Simulation summary

Calculations on Sr4Y2Fe2O9 (space group Fmmm) with PBE+U yield a ΔH$_{f}$ of -2.9 eV per atom. As measured, Si2N2O (Cmc21) has a formation enthalpy of -887.5 kJ/mol (sinoite, 298.15 K). With DFT-PBE, we obtain for Si2N2O (space group Cmc21) a ΔH$_{f}$ of -1.6 eV per atom.